First-principles data

[ωB97M-V/SMD//B3LYP-D4] OH⁻-induced rupture of the Ge–Ge bond in the model germanium cluster Ge(GeH3)2(OH)-GeH3 in water with N(CH3)4⁺ present, extra explicit H2O: 3, etchant: 1 mol/L, preassociated, pathway: direct, no adduct (remark: this method missed its lab check; ωB97M-V's barriers for Ge and SiGe are far above those from measured etch rates): gas-phase electronic component of the free-energy barrier at 25 °C = -25.8 kJ mol⁻¹, continuum solvation term of the activation Gibbs energy ΔG‡ at 25 °C = 42.7 kJ mol⁻¹, ZPE contribution to ΔG‡ at 25 °C = -2.9 kJ mol⁻¹, thermal enthalpy part of the Gibbs energy barrier at 25 °C = -0.7 kJ mol⁻¹, ΔG‡ − ΔH‡ at 25 °C (entropic term, −TΔS‡) = 60.1 kJ mol⁻¹
[ωB97M-V/SMD//B3LYP-D4] wet-etch reaction in which aqueous NH2O⁻ breaks the Si-Si bond of silicon modeled as a SiHF2-SiH3 cluster, explicit solvation by 3 further H2O, 1 mol dm⁻³ etchant, by an associative mechanism (remark: this method missed its lab check): gas-phase electronic component of the free-energy barrier at 25 °C = 69.8 kJ mol⁻¹, continuum solvation term of the activation Gibbs energy ΔG‡ at 25 °C = -30.1 kJ mol⁻¹, ZPE contribution to ΔG‡ at 25 °C = 2.7 kJ mol⁻¹, thermal enthalpy part of the Gibbs energy barrier at 25 °C = -4.0 kJ mol⁻¹, ΔG‡ − ΔH‡ at 25 °C (entropic term, −TΔS‡) = 10.4 kJ mol⁻¹
[ωB97M-V/SMD//B3LYP-D4] aqueous GeH2F-SiH3 + HF reaction (Ge–Si cleavage, SiGe cluster model), adduct-free direct pathway, 1 M etchant, 3 added explicit waters (remark: this method missed its lab check; ωB97M-V's barriers for Ge and SiGe are far above those from measured etch rates): gas-phase electronic component of the free-energy barrier at 25 °C = 165.1 kJ mol⁻¹, continuum solvation term of the activation Gibbs energy ΔG‡ at 25 °C = -44.9 kJ mol⁻¹, ZPE contribution to ΔG‡ at 25 °C = -5.1 kJ mol⁻¹, thermal enthalpy part of the Gibbs energy barrier at 25 °C = 3.3 kJ mol⁻¹, ΔG‡ − ΔH‡ at 25 °C (entropic term, −TΔS‡) = 40.8 kJ mol⁻¹
[ωB97M-V/SMD//B3LYP-D4] the aqueous cleavage of the Si-O bond of Si(CH3)2(OH)-OSiH3 (a cluster model of a low-k organosilicate) by HO2⁻ (keeping its O-O bond), 3 further explicit waters, etchant at 1 mol/L, associative path (remark: this method missed its lab check): gas-phase electronic component of the free-energy barrier at 25 °C = 21.4 kJ mol⁻¹, continuum solvation term of the activation Gibbs energy ΔG‡ at 25 °C = 24.6 kJ mol⁻¹, ZPE contribution to ΔG‡ at 25 °C = 3.6 kJ mol⁻¹, thermal enthalpy part of the Gibbs energy barrier at 25 °C = -3.6 kJ mol⁻¹, ΔG‡ − ΔH‡ at 25 °C (entropic term, −TΔS‡) = 10.5 kJ mol⁻¹
[ωB97M-V/SMD//B3LYP-D4] cleavage of the Si-N bond of SiF2-NH in ring SiF2NH(SiH2NH)3, a cluster model of silicon nitride, by HF plus H3O⁺ in water, 3 additional explicit water molecules, 1 M preassociated etchant, associative pathway (remark: this method missed its lab check; another path, with a much lower barrier, may be taken instead; ωB97M-V's Si-N barriers are far below those from measured etch rates): gas-phase electronic component of the free-energy barrier at 25 °C = -74.5 kJ mol⁻¹, continuum solvation term of the activation Gibbs energy ΔG‡ at 25 °C = 32.0 kJ mol⁻¹, ZPE contribution to ΔG‡ at 25 °C = 16.8 kJ mol⁻¹, thermal enthalpy part of the Gibbs energy barrier at 25 °C = -1.4 kJ mol⁻¹, ΔG‡ − ΔH‡ at 25 °C (entropic term, −TΔS‡) = 60.1 kJ mol⁻¹
[ωB97M-V/SMD//B3LYP-D4] aqueous cleavage of the Si-O bond of Si(C(CH3)3)(CH3)2-OSiH3 (a cluster model of a silylated oxide or low-k film) by HF2⁻, adduct-free direct pathway, 1 M etchant, 3 added explicit waters (remark: this method missed its lab check): gas-phase electronic component of the free-energy barrier at 25 °C = 3.9 kJ mol⁻¹, continuum solvation term of the activation Gibbs energy ΔG‡ at 25 °C = 40.8 kJ mol⁻¹, ZPE contribution to ΔG‡ at 25 °C = 4.4 kJ mol⁻¹, thermal enthalpy part of the Gibbs energy barrier at 25 °C = 5.1 kJ mol⁻¹, ΔG‡ − ΔH‡ at 25 °C (entropic term, −TΔS‡) = 42.8 kJ mol⁻¹
[ωB97M-V/SMD//B3LYP-D4] the aqueous cleavage of the Si-Si bond of SiF3-SiH2SiH3 (a cluster model of silicon) by HF2⁻, 3 further explicit waters, etchant at 1 mol/L, associative path (remark: this method missed its lab check): gas-phase electronic component of the free-energy barrier at 25 °C = 94.8 kJ mol⁻¹, continuum solvation term of the activation Gibbs energy ΔG‡ at 25 °C = -48.3 kJ mol⁻¹, ZPE contribution to ΔG‡ at 25 °C = 0.4 kJ mol⁻¹, thermal enthalpy part of the Gibbs energy barrier at 25 °C = -3.7 kJ mol⁻¹, ΔG‡ − ΔH‡ at 25 °C (entropic term, −TΔS‡) = 8.9 kJ mol⁻¹
[ωB97M-V/SMD//B3LYP-D4] aqueous cleavage of the Si-C bond of Si(OH)3-C6H5 (a cluster model of a low-k film, as made or after a plasma) by F⁻, explicit solvation by 3 further H2O, 1 mol dm⁻³ etchant, by an associative mechanism (remark: this method missed its lab check): gas-phase electronic component of the free-energy barrier at 25 °C = -10.4 kJ mol⁻¹, continuum solvation term of the activation Gibbs energy ΔG‡ at 25 °C = 80.5 kJ mol⁻¹, ZPE contribution to ΔG‡ at 25 °C = 5.6 kJ mol⁻¹, thermal enthalpy part of the Gibbs energy barrier at 25 °C = -5.0 kJ mol⁻¹, ΔG‡ − ΔH‡ at 25 °C (entropic term, −TΔS‡) = 65.2 kJ mol⁻¹
[ωB97M-V/SMD//B3LYP-D4] the aqueous cleavage of the Si-Br bond of SiH2(SiH3)-Br (a cluster model of silicon after a halogen's etch) by HF2⁻, 3 further explicit waters, etchant at 1 mol/L, associative path (remark: this method missed its lab check; rough, as its top isn't a saddle): gas-phase electronic component of the free-energy barrier at 25 °C = -67.1 kJ mol⁻¹, continuum solvation term of the activation Gibbs energy ΔG‡ at 25 °C = 44.1 kJ mol⁻¹, ZPE contribution to ΔG‡ at 25 °C = 3.6 kJ mol⁻¹
[ωB97M-V/SMD//B3LYP-D4] the aqueous cleavage of the Si-O bond of SiH2(SiH3)-OH (a cluster model of silicon) by water, 3 further explicit waters, in pure water, associative path (remark: this method missed its lab check): gas-phase electronic component of the free-energy barrier at 25 °C = 67.5 kJ mol⁻¹, continuum solvation term of the activation Gibbs energy ΔG‡ at 25 °C = -22.4 kJ mol⁻¹, ZPE contribution to ΔG‡ at 25 °C = 5.4 kJ mol⁻¹, thermal enthalpy part of the Gibbs energy barrier at 25 °C = -3.3 kJ mol⁻¹, ΔG‡ − ΔH‡ at 25 °C (entropic term, −TΔS‡) = 48.5 kJ mol⁻¹
[ωB97M-V/SMD//B3LYP-D4] oxidation of edge-site Si(OH)-H at its Si-H bond on a Si₁₀ cage cluster capped with H (a model of the silicon (100) surface) by H2O2 in the presence of HCl in water, 3 additional explicit water molecules, 1 M preassociated etchant, stepwise oxidation (remark: this method missed its lab check): gas-phase electronic component of the free-energy barrier at 25 °C = 38.4 kJ mol⁻¹, continuum solvation term of the activation Gibbs energy ΔG‡ at 25 °C = 17.2 kJ mol⁻¹, ZPE contribution to ΔG‡ at 25 °C = -2.7 kJ mol⁻¹, thermal enthalpy part of the Gibbs energy barrier at 25 °C = -0.7 kJ mol⁻¹, ΔG‡ − ΔH‡ at 25 °C (entropic term, −TΔS‡) = 58.8 kJ mol⁻¹
[ωB97M-V/SMD//B3LYP-D4] aqueous cleavage of the Si-O bond of Si(OSi(OH)3)2F-OSi(OH)3 (a cluster model of SiO2) by OH⁻, explicit solvation by 3 further H2O, 1 mol dm⁻³ etchant, by an associative mechanism (remark: this method missed its lab check; rough, as its top isn't a saddle): gas-phase electronic component of the free-energy barrier at 25 °C = 51.8 kJ mol⁻¹, continuum solvation term of the activation Gibbs energy ΔG‡ at 25 °C = -4.7 kJ mol⁻¹, ZPE contribution to ΔG‡ at 25 °C = 2.2 kJ mol⁻¹
[ωB97M-V/SMD//B3LYP-D4] wet-etch step in which aqueous HF2⁻ breaks the Ge-O bond of the SiGe oxide model Ge(OH)3-OSiH3, cluster-continuum, 1 added explicit waters, etchant at 1 M, addition–elimination via an adduct (remark: this method missed its lab check; with so few waters the barrier may be far off): gas-phase electronic component of the free-energy barrier at 25 °C = -118.2 kJ mol⁻¹, continuum solvation term of the activation Gibbs energy ΔG‡ at 25 °C = 72.5 kJ mol⁻¹, ZPE contribution to ΔG‡ at 25 °C = 9.2 kJ mol⁻¹, thermal enthalpy part of the Gibbs energy barrier at 25 °C = -3.4 kJ mol⁻¹, ΔG‡ − ΔH‡ at 25 °C (entropic term, −TΔS‡) = 61.1 kJ mol⁻¹
[ωB97M-V/SMD//B3LYP-D4] the aqueous cleavage of the Ge-Ge bond of Ge(GeH3)(OH)F-GeH3 (a cluster model of germanium) by HF, 3 further explicit waters, etchant at 1 mol/L, associative path (remark: this method missed its lab check; ωB97M-V's barriers for Ge and SiGe are far above those from measured etch rates): gas-phase electronic component of the free-energy barrier at 25 °C = 101.6 kJ mol⁻¹, continuum solvation term of the activation Gibbs energy ΔG‡ at 25 °C = -17.2 kJ mol⁻¹, ZPE contribution to ΔG‡ at 25 °C = 3.3 kJ mol⁻¹, thermal enthalpy part of the Gibbs energy barrier at 25 °C = 0.1 kJ mol⁻¹, ΔG‡ − ΔH‡ at 25 °C (entropic term, −TΔS‡) = 50.7 kJ mol⁻¹
[ωB97M-V/SMD//B3LYP-D4] Ge-H bond cleavage in Ge(GeH3)(SiH3)2-H (SiGe cluster model) by aqueous HF, adduct-free direct pathway, 1 M etchant, 3 added explicit waters (remark: this method missed its lab check; ωB97M-V's barriers for Ge and SiGe are far above those from measured etch rates): gas-phase electronic component of the free-energy barrier at 25 °C = 188.7 kJ mol⁻¹, continuum solvation term of the activation Gibbs energy ΔG‡ at 25 °C = -79.4 kJ mol⁻¹, ZPE contribution to ΔG‡ at 25 °C = -7.2 kJ mol⁻¹, thermal enthalpy part of the Gibbs energy barrier at 25 °C = 3.8 kJ mol⁻¹, ΔG‡ − ΔH‡ at 25 °C (entropic term, −TΔS‡) = 43.5 kJ mol⁻¹
[ωB97M-V/SMD//B3LYP-D4] cleavage of the Si–O bond in Si(OH)3-OH by OH⁻ in aqueous solution, explicit solvation by 6 further H2O, 1 mol dm⁻³ etchant, by an associative mechanism (remark: this method missed its lab check): gas-phase electronic component of the free-energy barrier at 25 °C = 30.0 kJ mol⁻¹, continuum solvation term of the activation Gibbs energy ΔG‡ at 25 °C = 22.7 kJ mol⁻¹, ZPE contribution to ΔG‡ at 25 °C = -0.7 kJ mol⁻¹, thermal enthalpy part of the Gibbs energy barrier at 25 °C = -2.8 kJ mol⁻¹, ΔG‡ − ΔH‡ at 25 °C (entropic term, −TΔS‡) = 7.1 kJ mol⁻¹
[ωB97M-V/SMD//B3LYP-D4] Ge-Ge bond breaking by HF in aqueous germanium etching (cluster model Ge(GeH3)(OH)2-GeH3), explicit solvation by 4 further H2O, 1 mol dm⁻³ etchant, by an associative mechanism (remark: this method missed its lab check; ωB97M-V's barriers for Ge and SiGe are far above those from measured etch rates): gas-phase electronic component of the free-energy barrier at 25 °C = 48.4 kJ mol⁻¹, continuum solvation term of the activation Gibbs energy ΔG‡ at 25 °C = 9.5 kJ mol⁻¹, ZPE contribution to ΔG‡ at 25 °C = 10.5 kJ mol⁻¹, thermal enthalpy part of the Gibbs energy barrier at 25 °C = -4.4 kJ mol⁻¹, ΔG‡ − ΔH‡ at 25 °C (entropic term, −TΔS‡) = 65.6 kJ mol⁻¹
[ωB97M-V/SMD//B3LYP-D4] aqueous cleavage of the Si-O bond of Si-OH at a bridgehead of the cage Si(OSiH2O)3SiH (a cluster model of SiO2) by OH⁻, explicit solvation by 3 further H2O, 1 mol dm⁻³ etchant, by an associative mechanism (remark: this method missed its lab check): gas-phase electronic component of the free-energy barrier at 25 °C = 57.8 kJ mol⁻¹, continuum solvation term of the activation Gibbs energy ΔG‡ at 25 °C = 14.2 kJ mol⁻¹, ZPE contribution to ΔG‡ at 25 °C = -7.3 kJ mol⁻¹, thermal enthalpy part of the Gibbs energy barrier at 25 °C = -3.6 kJ mol⁻¹, ΔG‡ − ΔH‡ at 25 °C (entropic term, −TΔS‡) = 8.5 kJ mol⁻¹